yttrium disilicide (10-10) (P6/mmm) on tellurium trioxide (12-32) (R-3c) by r²SCAN+rVV10 => shortest distance across 1.61 Å, interface dipole -1.95 eV
P63/mmc Sr(0001) on P63/mmc Zr(0001) by r²SCAN+rVV10 => work of separation 1.68 J/m², shortest distance across 3.24 Å, contact potential -1.57 eV
SrNbO₃(010) (Pnma)/thorium oxysulfide (001) (P4/nmm) interface by r²SCAN+rVV10 with HSE06 band edges (remark: this method failed a lab check: a barrier's change between two metals on one substrate) => electron barrier -0.441 eV, hole barrier 2.29 eV
LiGa(111) (Fd-3m) on molybdenum(111) (Im-3m) by r²SCAN+rVV10 => work of separation 3.44 J/m², shortest distance across 2.60 Å, contact potential -0.773 eV
chromium aluminum carbide (0001) (P6₃/mmc) on LaZn(110) (Pm-3m) by r²SCAN+rVV10 => work of separation 3.20 J/m², shortest distance across 2.41 Å, contact potential 1.60 eV
I4/mmm Sr4P2O(001) on P3221 SiO2(01-11) by r²SCAN+rVV10 with HSE06 band edges => valence offset (film less substrate) 4.08 eV, conduction offset (film less substrate) -1.88 eV
Cd₄OS₃ (P-43m) by DFT (r2SCAN) => bulk modulus 69 GPa
cadmium selenide/Zn₀.₁₈₇₅Cd₀.₈₁₂₅Se₀.₃₇₅Te₀.₆₂₅ heterostructure grown on Zn₀.₁₂₅Cd₀.₈₇₅Se(001) by HSE06 with spin–orbit coupling => electron barrier from the first layer into the second 0.449 eV, hole barrier from the first layer into the second -0.713 eV, computed first layer's gap 1.37 eV, computed second layer's gap 1.11 eV
scandium digermanide (010) (Cmcm)/Sr₂In₂O₅(100) (Ima2) interface by r²SCAN+rVV10 with HSE06 band edges (remark: this method failed a lab check: a barrier's change between two metals on one substrate) => electron barrier -0.126 eV, hole barrier 2.42 eV
tin dioxide (100) (P4₂/mnm) on potassium tetrafluoroaluminate (001) (P4/mbm) by r²SCAN+rVV10 => work of separation 0.168 J/m², shortest distance across 2.94 Å, interface dipole 0.0584 eV
osmium(10-10) (P6₃/mmc)/lithium hydride (100) (Fm-3m) interface by r²SCAN+rVV10 with HSE06 band edges (remark: this method failed a lab check: a barrier's change between two metals on one substrate) => electron barrier 0.826 eV, hole barrier 3.14 eV
yttrium iodide (0001) (R-3) on lanthanum fluoride selenide (0001) (P6₃/mmc) by r²SCAN+rVV10 => work of separation 0.194 J/m², shortest distance across 3.28 Å, interface dipole -0.168 eV